First-principles data

Q: What does transition-state theory on ωB97M-V//r2SCAN+rVV10 give for the reaction ZnEt2 → ZnEt* + Et* (ZnEt2 = diethylzinc) on amorphous HfO2 with 6.7 OH/nm² (1.19 nm² slab cell, gas phase at 10 Pa) (remark: r2SCAN+rVV10 missed its lab check on sticking probabilities; one patch of a glass that a learned potential made; the product can fall back, so it assumes a further step that takes 1 s; with estimated vibrations)?
A: The lg(r_net / s⁻¹) per site, competing pathways excluded, T = 150 °C is -5.1, the lg(r_net / s⁻¹) per site, competing pathways excluded, T = 250 °C is -6.9, the lg(r_net / s⁻¹) per site, competing pathways excluded, T = 350 °C is -8.0 and the lg(r_net / s⁻¹) per site, competing pathways excluded, T = 450 °C is -8.9.

Task: estimate the transition-state theory on optB88-vdW//r2SCAN+rVV10 result for the reaction C11H26NSi* → C8H17* + C3H9NSi* at a full inhibitor layer of (dimethylamino)dimethyl(octyl)silane (bound by SiMe2(nOct)(NMe2) → SiC11H26N* + CH3*; 1.3 per nm²) on bare W(110) (1.48 nm² cell) (remark: r2SCAN+rVV10 missed its lab check on layers' densities and losses; an unconfirmed saddle; the products may lie far above their lowest places; the saddle may be that of another motion; with estimated vibrations).
Answer: log10 k_r (reverse reaction, k_r in s⁻¹) at 250 °C 7.2

Task: estimate the transition-state theory on ωB97M-V//r2SCAN+rVV10 result for the reaction O-H* + SiH2I2 → O-SiH2I* + HI at a full inhibitor layer of (dimethylamino)trimethylsilane (bound by SiMe3(NMe2) + H* → SiC3H9* + C2H7N; 2.8 per nm²) on amorphous SiO2 with 4.1 OH/nm² (1.45 nm² slab cell, gas phase at 10 Pa) (remark: not checked against measurements; one patch of a glass that a learned potential made; the slab has a lower form; with estimated vibrations).
Answer: Arrhenius activation energy of the surface reaction starting from the adsorbed state at 400 °C 1.41 eV, log10 of the forward rate constant from the adsorbed state (s⁻¹) at 400 °C 1.5, log10 k_r (reverse reaction, k_r in s⁻¹) at 400 °C -0.1 and log10 of the reactive sticking coefficient at 400 °C -12.7

Q: What does r2SCAN+rVV10 give for the reaction [C4H7O2]* + Ru(tmm)(CO)3 → [C4H7O2]Ru(tmm)(CO)2* + CO (Ru(tmm)(CO)3 = tricarbonyl(trimethylenemethane)ruthenium) at a full inhibitor layer of butanoic acid (bound by nPrCOOH → C4H7O2* + ½ H2; 5.6 per nm²), less one molecule per cell, on bare TiN(100) (1.78 nm² cell) (remark: not checked against measurements; from a constrained structure, not a true saddle; its electronic state is in doubt)?
A: The activation barrier relative to the adsorbed state is 4.46 eV.

Q: What does optB88-vdW//r2SCAN+rVV10 give for the reaction Ru(EtCp)2 → C14H17Ru* + H* (by C-H scission; Ru(EtCp)2 = bis(ethylcyclopentadienyl)ruthenium) at a full inhibitor layer of (diethylamino)trimethylsilane (bound by SiMe3(NEt2) → SiC7H18N* + ½ H2; 1.9 per nm²) on bare Ru(0001) (1.57 nm² cell) (remark: not checked against measurements; the inhibitors move aside, over an unknown barrier)?
A: The E_TS − E(separated reactants) is 0.53 eV, the activation barrier relative to the adsorbed state is 1.34 eV, the shift of the transition-state energy by the inhibitor, inhibited less uninhibited surface, each at its best site is 2.21 eV and the reaction energy before product desorption, relative to the separated reactants is -0.18 eV.

Q: What does transition-state theory on optB88-vdW//r2SCAN+rVV10 give for the reaction [C5H7N2]* + Ru(tmm)(CO)3 → [C5H7N2]Ru(tmm)(CO)2* + CO (Ru(tmm)(CO)3 = tricarbonyl(trimethylenemethane)ruthenium) at a full inhibitor layer of 1,3-dimethylimidazol-2-ylidene (bound by IMe → C5H7N2* + ½ H2; 3.4 per nm²) on clean Cu(111) (1.48 nm² slab cell, gas phase at 10 Pa) (remark: not checked against measurements; from a constrained structure, not a true saddle; the final products' energy is unknown; with estimated vibrations)?
A: The lg(r_net / s⁻¹) per site, competing pathways excluded, T = 150 °C is -43.4, the lg(r_net / s⁻¹) per site, competing pathways excluded, T = 250 °C is -35.4 and the lg(r_net / s⁻¹) per site, competing pathways excluded, T = 350 °C is -29.8.